Calculated properties

According to B2GP-PLYP-D3(BJ)//ωB97X-D3(BJ), the gas-phase ion-pair formation e⁻ + Hf(OMe)4(NMe3) → Hf(OMe)4⁻ + NMe3⁺ + e⁻ (remark: not checked against measurements) has a 0 K thermochemical threshold energy of 9.37 eV.

According to CCSD(T)//ωB97X-D3(BJ), the gas-phase dissociative electron attachment e⁻ + ScCl2(OSiMe3) → ScCl2 + OSiMe3⁻ (remark: not checked against measurements) has a 0 K thermochemical threshold energy of 3.26 eV.

According to B2GP-PLYP-D3(BJ)//ωB97X-D3(BJ), the gas-phase dissociative ionization e⁻ + TiCp(NMe2)3 → TiCp(NMe2)2 + NMe2⁺ (rearranged) + 2 e⁻ (remark: not checked against measurements) has a 0 K thermochemical threshold energy of 8.81 eV.

At the PBE0-D3(BJ)//ωB97X-D3(BJ) level, the gas-phase dissociative electron attachment e⁻ + CrO2(OH)(OiPr) → CrO2(OiPr)⁻ + OH (remark: not checked against measurements; the double hybrid and the other functionals disagree) shows a 0 K thermochemical threshold energy of 0.73 eV.

According to PBE0-D3(BJ)//ωB97X-D3(BJ), the gas-phase ion-pair formation e⁻ + PtCl2(cod) → PtCl2⁻ + cod⁺ + e⁻ (cod: 1,5-cyclooctadiene) (remark: not checked against measurements) has a 0 K thermochemical threshold energy of 8.36 eV.

According to PBE0-D3(BJ)//ωB97X-D3(BJ), the gas-phase ion-pair formation e⁻ + PMe2(NEtMe) → PMe2⁻ + NEtMe⁺ (rearranged) + e⁻ (remark: not checked against measurements) has a 0 K thermochemical threshold energy of 7.58 eV.

At the r²SCAN-D4//ωB97X-D3(BJ) level, the gas-phase dissociative ionization e⁻ + MnCp(CO)2(OH2) → MnCp(CO)(OH2)⁺ + CO + 2 e⁻ (remark: not checked against measurements) shows a 0 K thermochemical threshold energy of 8.06 eV.

According to PBE0-D3(BJ)//ωB97X-D3(BJ), the gas-phase ion-pair formation e⁻ + CoCp(SMe2) → CoCp⁻ + Me2S⁺ + e⁻ (remark: not checked against measurements; a structure keeps a stray imaginary mode) has a 0 K thermochemical threshold energy of 9.10 eV.

At the r²SCAN-D4//ωB97X-D3(BJ) level, the gas-phase dissociative ionization e⁻ + IrCp(vtms)(CO) → Ir(vtms)(CO)⁺ (rearranged) + Cp + 2 e⁻ (vtms: vinyltrimethylsilane) (remark: not checked against measurements) shows a 0 K thermochemical threshold energy of 10.54 eV.

According to ωB97M-V//ωB97X-D3(BJ), the gas-phase dissociative ionization e⁻ + Pt(CO)3(SMe2) → Pt(CO)2(SMe2)⁺ + CO + 2 e⁻ (remark: not checked against measurements) has a 0 K thermochemical threshold energy of 7.93 eV.

At the B2GP-PLYP-D3(BJ)//ωB97X-D3(BJ) level, the gas-phase ion-pair formation e⁻ + CrO2(OH)(OiPr) → CrO2(OH)⁻ + OiPr⁺ (rearranged) + e⁻ (remark: not checked against measurements; the double hybrid and the other functionals disagree) shows a 0 K thermochemical threshold energy of 7.79 eV.

According to B2GP-PLYP-D3(BJ)//ωB97X-D3(BJ), the gas-phase dissociative electron attachment e⁻ + Ti(CH2Ph)Cl3 → TiCl3⁻ + CH2Ph (remark: not checked against measurements; spin-contaminated) has a 0 K thermochemical threshold energy of 0.21 eV.

At the B2GP-PLYP-D3(BJ)//ωB97X-D3(BJ) level, the gas-phase dissociative electron attachment e⁻ + Zr(NCO)(NMe2)3 → Zr(NMe2)3⁻ + NCO (remark: not checked against measurements) shows a 0 K thermochemical threshold energy of 5.45 eV.

According to CCSD(T)//ωB97X-D3(BJ), the gas-phase dissociative ionization e⁻ + ScCl2(NEt2) → ScCl(NEt2)⁺ + Cl + 2 e⁻ (remark: not checked against measurements) has a 0 K thermochemical threshold energy of 11.12 eV.

According to B2GP-PLYP-D3(BJ)//ωB97X-D3(BJ), electron-attachment-induced NCO loss from gas-phase V(NCO)4 giving V(NCO)3⁻ (remark: not checked against measurements) has a 0 K thermochemical threshold energy of 0.54 eV.

According to ωB97M-V//ωB97X-D3(BJ), the gas-phase dissociative electron attachment e⁻ + MgCp2(NH3) → MgCp2⁻ + NH3 (remark: not checked against measurements) has a 0 K thermochemical threshold energy of 0.79 eV.

According to ωB97M-V//ωB97X-D3(BJ), the gas-phase dissociative ionization e⁻ + Mo(CO)5(py) → Mo(CO)4(py)⁺ + CO + 2 e⁻ (py: pyridine) (remark: not checked against measurements; far from the other functionals) has a 0 K thermochemical threshold energy of 8.20 eV.

At the CCSD(T)//ωB97X-D3(BJ) level, the gas-phase ion-pair formation e⁻ + GaMe(NEt2) → GaMe⁺ + NEt2⁻ + e⁻ (remark: not checked against measurements) shows a 0 K thermochemical threshold energy of 8.74 eV.

At the ωB97M-V//ωB97X-D3(BJ) level, the gas-phase dissociative electron attachment e⁻ + W(O)Et4 → W(O)Et3 + C2H5⁻ (remark: not checked against measurements) shows a 0 K thermochemical threshold energy of 1.99 eV.

According to PBE0-D3(BJ)//ωB97X-D3(BJ), the gas-phase dissociative ionization e⁻ + Sb(NCO)3 → Sb(NCO)2 + NCO⁺ + 2 e⁻ (remark: not checked against measurements) has a 0 K thermochemical threshold energy of 15.07 eV.

At the PBE0-D3(BJ)//ωB97X-D3(BJ) level, the gas-phase dissociative electron attachment e⁻ + Te(NHMe)(NEtMe) → Te(NEtMe)⁻ + NHMe (remark: not checked against measurements) shows a 0 K thermochemical threshold energy of 0.32 eV.

According to r²SCAN-D4//ωB97X-D3(BJ), the gas-phase ion-pair formation e⁻ + Hf(NHtBu)(OMe)3 → Hf(NHtBu)(OMe)2⁺ (rearranged) + OCH3⁻ + e⁻ (remark: not checked against measurements) has a 0 K thermochemical threshold energy of 9.04 eV.

At the r²SCAN-D4//ωB97X-D3(BJ) level, the gas-phase dissociative ionization e⁻ + As(OH)(OiPr)2 → As(OH)(OiPr) + OiPr⁺ (rearranged) + 2 e⁻ (remark: not checked against measurements) shows a 0 K thermochemical threshold energy of 8.94 eV.

According to B2GP-PLYP-D3(BJ)//ωB97X-D3(BJ), the gas-phase dissociative ionization e⁻ + MnCp(CO)(CNMe) → MnCp(CO)⁺ + CNMe + 2 e⁻ (CNMe: methyl isocyanide) (remark: not checked against measurements; a ground state's spin is unsure; spin-contaminated) has a 0 K thermochemical threshold energy of 7.11 eV.

At the B2GP-PLYP-D3(BJ)//ωB97X-D3(BJ) level, the gas-phase dissociative ionization e⁻ + PCl2(NiPr2) → PCl2 + NiPr2⁺ (rearranged) + 2 e⁻ (remark: not checked against measurements) shows a 0 K thermochemical threshold energy of 7.69 eV.

According to PBE0-D3(BJ)//ωB97X-D3(BJ), the gas-phase ion-pair formation e⁻ + CrO2(OH)(OiPr) → CrO2(OiPr)⁺ (rearranged) + OH⁻ + e⁻ (remark: not checked against measurements) has a 0 K thermochemical threshold energy of 10.01 eV.

At the CCSD(T)//ωB97X-D3(BJ) level, the gas-phase dissociative ionization e⁻ + Ge(NMe2)2 → Ge(NMe2) + NMe2⁺ (rearranged) + 2 e⁻ (remark: not checked against measurements) shows a 0 K thermochemical threshold energy of 8.70 eV.

At the ωB97M-V//ωB97X-D3(BJ) level, the gas-phase dissociative ionization e⁻ + RuH(hfac)(CO)2 → RuH(CO)2 + hfac⁺ (rearranged) + 2 e⁻ (hfac: hexafluoroacetylacetonato) (remark: not checked against measurements) shows a 0 K thermochemical threshold energy of 14.66 eV.

According to B2GP-PLYP-D3(BJ)//ωB97X-D3(BJ), the gas-phase ion-pair formation e⁻ + BMe2(Me-amd) → BMe(Me-amd)⁺ + CH3⁻ + e⁻ (Me-amd: N,N'-dimethylacetamidinato) (remark: not checked against measurements) has a 0 K thermochemical threshold energy of 8.46 eV.

At the PBE0-D3(BJ)//ωB97X-D3(BJ) level, the gas-phase ion-pair formation e⁻ + Ti(NMe2)3(SMe) → Ti(NMe2)2(SMe)⁻ + NMe2⁺ (rearranged) + e⁻ (remark: not checked against measurements) shows a 0 K thermochemical threshold energy of 8.62 eV.

According to r²SCAN-D4//ωB97X-D3(BJ), the gas-phase dissociative electron attachment e⁻ + Co(tBu-dad)2 → Co(tBu-dad) + tBu-dad⁻ (tBu-dad: 1,4-di-tert-butyl-1,4-diazabutadiene) (remark: not checked against measurements; a ground state's spin is unsure) has a 0 K thermochemical threshold energy of 3.17 eV.

At the ωB97M-V//ωB97X-D3(BJ) level, dissociative ionization of isolated Mg(OH)(Me-amd) by electron impact, forming the Mg(OH)⁺ ion, a neutral Me-amd fragment and 2 electrons (Me-amd: N,N'-dimethylacetamidinato) (remark: not checked against measurements) shows a 0 K thermochemical threshold energy of 11.69 eV.